Calculated properties

Q: What does r2SCAN+rVV10 give for pyridine adsorbed on Ru(0001), with a full layer of H in fcc hollows (coverage 0.99 per nm², intact)?
A: The energy cost of deforming the surface to its adsorbed geometry is 0.00 eV, the molecular deformation energy on adsorption is 0.00 eV, the adsorbate-surface interaction energy relative to the deformed fragments is -0.53 eV and the E_ads,nl (nonlocal dispersion part of the adsorption energy) is -0.40 eV.

Task: estimate the r2SCAN+rVV10 result for Hf(NMe2)4 adsorbed on bare monoclinic ZrO2(-111) (coverage 0.75 per nm², intact).
Answer: energy cost of deforming the surface to its adsorbed geometry 1.32 eV, molecular deformation energy on adsorption 2.54 eV, adsorbate-surface interaction energy relative to the deformed fragments -7.58 eV and E_ads,nl (nonlocal dispersion part of the adsorption energy) -1.13 eV

Q: What does r2SCAN+rVV10 give for MoCl5 adsorbed on Cl-terminated Si(100)-(2×1) with one Cl per dimer atom (coverage 0.85 per nm², intact)?
A: The energy cost of deforming the surface to its adsorbed geometry is 0.00 eV, the molecular deformation energy on adsorption is 0.00 eV, the adsorbate-surface interaction energy relative to the deformed fragments is -0.40 eV, the E_ads,nl (nonlocal dispersion part of the adsorption energy) is -0.29 eV, the change in vibrational zero-point energy (ZPE) due to adsorption is 0.01 eV and the harmonic wavenumber of the highest-frequency adsorbate mode is 441 cm-1.

Task: estimate the r2SCAN+rVV10 result for WF6 on a distorted clean cubic TaN(100) surface (coverage 0.65 per nm², intact) (remark: a lower magnetic state wasn't used; the thin slab distorts; the surface is metastable, as it has a lower form; a bond of the surface opens).
Answer: energy cost of deforming the surface to its adsorbed geometry 1.99 eV, molecular deformation energy on adsorption 6.26 eV, adsorbate-surface interaction energy relative to the deformed fragments -12.79 eV and E_ads,nl (nonlocal dispersion part of the adsorption energy) -0.51 eV

Q: What does r2SCAN+rVV10 give for O3 adsorbed at the hydroxylated (001) surface of anatase TiO2, with a terminal OH density of 4.7 nm⁻² (coverage 0.78 per nm², intact) (remark: the real surface's reconstruction is left out)?
A: The energy cost of deforming the surface to its adsorbed geometry is 0.14 eV, the molecular deformation energy on adsorption is 0.02 eV, the adsorbate-surface interaction energy relative to the deformed fragments is -0.57 eV, the E_ads,nl (nonlocal dispersion part of the adsorption energy) is -0.19 eV, the change in vibrational zero-point energy (ZPE) due to adsorption is 0.05 eV and the harmonic wavenumber of the highest-frequency adsorbate mode is 1209 cm-1.

Q: What does r2SCAN+rVV10 give for SiMe3(NHSiMe3) adsorbed on amorphous SiO2 with 4.1 F per nm² (coverage 0.69 per nm², intact) (remark: one small patch, and a learned potential made the glass; the surface is metastable, as it has a lower form)?
A: The energy cost of deforming the surface to its adsorbed geometry is 0.03 eV, the molecular deformation energy on adsorption is 0.04 eV, the adsorbate-surface interaction energy relative to the deformed fragments is -0.79 eV and the E_ads,nl (nonlocal dispersion part of the adsorption energy) is -0.64 eV.

Task: estimate the r2SCAN+rVV10 result for HfCl4/a-Al2O3 with 7.2 surface OH groups per nm² (coverage 0.90 per nm², intact) (remark: one small patch, and a learned potential made the glass; the surface is metastable, as it has a lower form; a bond of the surface opens).
Answer: energy cost of deforming the surface to its adsorbed geometry 1.91 eV, molecular deformation energy on adsorption 2.86 eV, adsorbate-surface interaction energy relative to the deformed fragments -7.40 eV, E_ads,nl (nonlocal dispersion part of the adsorption energy) -0.57 eV, change in vibrational zero-point energy (ZPE) due to adsorption 0.03 eV and harmonic wavenumber of the highest-frequency adsorbate mode 346 cm-1

Task: estimate the r2SCAN+rVV10 result for Hf(MeCp)2Me(OMe) adsorbed on Si0.5Ge0.5(100)-(2×1), with one H on each dimer atom (coverage 0.41 per nm², intact) (remark: one random arrangement of the alloy).
Answer: energy cost of deforming the surface to its adsorbed geometry 0.01 eV, molecular deformation energy on adsorption 0.01 eV, adsorbate-surface interaction energy relative to the deformed fragments -0.66 eV and E_ads,nl (nonlocal dispersion part of the adsorption energy) -0.53 eV

Q: What does r2SCAN+rVV10 give for SiMe2(NMe2)2 adsorbed on bare Mo(110) (coverage 0.89 per nm², intact) (remark: at best metastable, as a reacted form is lower in r2SCAN+rVV10)?
A: The energy cost of deforming the surface to its adsorbed geometry is 0.20 eV, the molecular deformation energy on adsorption is 0.78 eV, the adsorbate-surface interaction energy relative to the deformed fragments is -2.78 eV and the E_ads,nl (nonlocal dispersion part of the adsorption energy) is -0.94 eV.

Q: What does r2SCAN+rVV10 give for aniline adsorbed on hydroxylated hexagonal La2O3(0001), with 10.0 OH per nm² (coverage 0.83 per nm², intact) (remark: one of several forms of this termination; the surface is metastable, as it has a lower form; a bond of the surface opens)?
A: The energy cost of deforming the surface to its adsorbed geometry is 0.45 eV, the molecular deformation energy on adsorption is 0.06 eV, the adsorbate-surface interaction energy relative to the deformed fragments is -1.63 eV and the E_ads,nl (nonlocal dispersion part of the adsorption energy) is -0.47 eV.

Q: What does r2SCAN+rVV10 give for PH3 adsorbed on fluorinated bixbyite In2O3(111), with 3.4 bridging F per nm² (coverage 0.56 per nm², intact)?
A: The energy cost of deforming the surface to its adsorbed geometry is 0.12 eV, the molecular deformation energy on adsorption is 0.08 eV, the adsorbate-surface interaction energy relative to the deformed fragments is -1.05 eV, the E_ads,nl (nonlocal dispersion part of the adsorption energy) is -0.19 eV, the change in vibrational zero-point energy (ZPE) due to adsorption is 0.08 eV and the harmonic wavenumber of the highest-frequency adsorbate mode is 2492 cm-1.

Task: estimate the r2SCAN+rVV10 result for AlMe2Cl adsorbed on fluorinated monoclinic HfO2(-111), with 18.3 F per nm² (coverage 0.76 per nm², intact) (remark: the surface is metastable, as it has a lower form; a bond of the surface opens).
Answer: energy cost of deforming the surface to its adsorbed geometry 1.05 eV, molecular deformation energy on adsorption 0.61 eV, adsorbate-surface interaction energy relative to the deformed fragments -3.13 eV and E_ads,nl (nonlocal dispersion part of the adsorption energy) -0.42 eV

Q: What does r2SCAN+rVV10 give for octafluorocyclobutane adsorbed on a free sheet of graphene (coverage 0.77 per nm², intact)?
A: The energy cost of deforming the surface to its adsorbed geometry is 0.00 eV, the molecular deformation energy on adsorption is 0.01 eV, the adsorbate-surface interaction energy relative to the deformed fragments is -0.36 eV and the E_ads,nl (nonlocal dispersion part of the adsorption energy) is -0.26 eV.

Q: What does r2SCAN+rVV10 give for Mo(NMe2)4 adsorbed on bare β-Mo2N(001) (coverage 0.69 per nm², intact) (remark: the surface is metastable, as it has a lower form)?
A: The energy cost of deforming the surface to its adsorbed geometry is 1.00 eV, the molecular deformation energy on adsorption is 4.36 eV, the adsorbate-surface interaction energy relative to the deformed fragments is -9.66 eV and the E_ads,nl (nonlocal dispersion part of the adsorption energy) is -1.43 eV.

Task: estimate the r2SCAN+rVV10 result for Ni(EtCp)2 adsorbed on bare Cu(111) (coverage 0.67 per nm², intact) (remark: at best metastable, as a reacted form is lower in r2SCAN+rVV10).
Answer: energy cost of deforming the surface to its adsorbed geometry 0.03 eV, molecular deformation energy on adsorption 0.08 eV, adsorbate-surface interaction energy relative to the deformed fragments -1.46 eV and E_ads,nl (nonlocal dispersion part of the adsorption energy) -0.75 eV

Task: estimate the r2SCAN+rVV10 result for HNMe2 adsorbed on a free monolayer of MoS2 (coverage 0.72 per nm², intact).
Answer: energy cost of deforming the surface to its adsorbed geometry 0.00 eV, molecular deformation energy on adsorption 0.00 eV, adsorbate-surface interaction energy relative to the deformed fragments -0.39 eV and E_ads,nl (nonlocal dispersion part of the adsorption energy) -0.24 eV